V2Se3SH2 (space group Pm) by HSE06+BSE => optical transition energy (median) 3.469 eV
monoclinic TiNi, (001)-oriented surface, 9.3 Å thick film by HSE12s => electronic density of states near the Fermi level (within about 0.2 eV) 0.398 states/eV per atom
ZnAu9Mg2 (space group P4/mmm), neutral boron at an interstitial site (B_i), 24-atom cell, chemical potentials of the pure elements by rev-vdW-DF2 (remark: doubtful: it includes the strain energy of another functional's geometry) => formation enthalpy 1.96 eV
CuPt7 (space group Fm-3m), copper-site gallium (Ga_Cu), 1/4 substitution by BEEF-vdW (remark: doubtful) => energy of substitution -1.20 eV
B11 TiAg (space group P4/nmm), Ta substituting for Ti, 1 in 16 by HSE12s => electronic density of states near the Fermi level (within about 0.4 eV) 0.395 states/eV per atom
Mo2AgLaO8 (space group I-4), silver-site zinc (Zn_Ag), 1/4 substitution by DFT-r2SCAN => lattice parameter a 5.350 angstrom, lattice constant c 11.50 angstrom, avg. dopant–NN distance (8 neighbors) 2.453 angstrom, per-atom volume change ΔV/V0 -1.570 %
CsCo2P2 (space group I4/mmm), (101) surface, 14.1 Å film by DFT-r2SCAN => surface formation energy 0.90 J m-2
InSiTe3 (space group P-31m), tellurium-site beryllium (Be_Te), 1/18 substitution by r2SCAN+D3(BJ) => energy of substitution 2.70 eV
NbMnCoGa (space group F-43m), (110) surface, 10.4 Å film by DFT-PBEsol => net magnetization 0.36 Bohr magnetons per atom
Ta2Ti2GeSi (space group P4mm), neutral germanium vacancy (V_Ge), 24-atom cell, chemical potentials of the pure elements by DFT-PBEsol => formation enthalpy 3.90 eV
Al7N2As5 (space group Cm), arsenic-site tellurium (Te_As) (site 3 of 3), 1/10 substitution by DFT-HSE06 (remark: doubtful: it includes the strain energy of another functional's geometry) => energy of substitution 0.78 eV
LaMgSi2 (space group I41/amd), (110)-oriented surface, 7.6 Å thick film by DFT-PBEsol (remark: doubtful) => electronic density of states near the Fermi level (within about 0.2 eV) 0.390 states/eV per atom
Zn3Pt (space group Pm-3m), neutral platinum vacancy (V_Pt), Zn-rich limit, 32-atom supercell by vdW-DF2 => formation enthalpy -0.14 eV
PtIr5Hf2 (space group Pbam), neutral iridium vacancy (V_Ir) (site 3 of 3), 32 atoms/cell by DFT-HSE06 => electronic density of states near the Fermi level (within about 0.4 eV) 0.437 states/eV per atom
Zn2RhLa6 (space group P-62m), neutral oxygen at an interstitial site (O_i), 27 atoms/cell by DFT-r2SCAN => electronic density of states near the Fermi level (within about 0.4 eV) 1.065 states/eV per atom
Cr6TiP4 (space group P-6m2), phosphorus-site arsenic (As_P) (6-fold site), 25% As-doped by DFT-PBEsol => lattice parameter a 7.112 angstrom, lattice constant c 3.089 angstrom, avg. dopant–NN distance (6 neighbors) 2.413 angstrom, per-atom volume change ΔV/V0 3.179 %
Pt3Ni (space group R-3m), (11-20) surface, 4.1 Å film by DFT-HSE06 (remark: doubtful: it includes the strain energy of another functional's geometry) => surface formation energy 2.10 J m-2
Ni3Se4O10Cl2 (space group C2/m), selenium-site antimony (Sb_Se), 1/8 substitution by r2SCAN+rVV10 (remark: not the ground state) => total magnetic moment per cell 11 μB, maximum local spin moment 1.676 μB
Sc4RhInGa2 (space group R-3m) by DFT-r2SCAN => mean atomic volume 19.1 Å³/atom
perovskite CrInO3 by DFT-PBEsol (remark: not the ground state) => net magnetization 0.60 Bohr magnetons per atom
CoPtNi3 (space group I4mm), (110) surface, 3.6 Å film by DFT-r2SCAN => net magnetization 0.99 Bohr magnetons per atom
Cu2Ag3 (space group P4mm), (110)-oriented surface, 6.1 Å thick film by DFT-PBEsol (remark: doubtful) => electronic density of states near the Fermi level (within about 0.2 eV) 0.275 states/eV per atom
ThOHCl (space group R-3m), 2D sheet, 1L nanosheet by r2SCAN+D3(BJ) => cleavage energy Ecl 0.24 J m-2
In2Sc6N (space group Fm-3m), (111)-oriented surface, 15.4 Å thick film by r2SCAN+SOC => E_vac − EF 3.91 eV